Simulation summary

Ta2O5 in Cmmm by PBE -> a-axis length 3.871 Å, cell parameter along the b axis 13.15 Å, cell parameter along the c axis 3.891 Å, crystallographic density Dx 7.410 g cm⁻³, mean distance to the closest neighbouring atom 1.949 Å, minimum atomic pair distance r_min 1.915 Å [experimental value: Ta2O5 (orthorhombic): density 8.27 g/cm³]
Ga5AsSb4 in I-4m2 by PET-MAD-S 1.6 (machine-learned potential) (remark: without LO-TO splitting) -> ω_max(Γ) 247 cm^-1